First-principles data

At the PBEsol+U level, F6SrTi (R-3m) shows a cell volume per atom of 12.9 Å^3/atom. At the SG4 level, Ca2MgO3 (P-3m1) shows an average electron effective mass of 0.66 mₑ. According to r2SCAN+D3(BJ)-ATM, NaO6SbTi2 (C2/m) has a reciprocal of the direction-averaged inverse hole effective mass of 1.303 mₑ. At the HISS level, CuSiSr2 (R3m) (lattice parameters set to Sr2CuGa values) shows a density of states within about 0.2 eV of the Fermi energy of 0.429 states/eV per atom, a spin polarization near the Fermi level of 16.04 % and a highest spin magnetic moment among all atomic sites of 0.063 μB.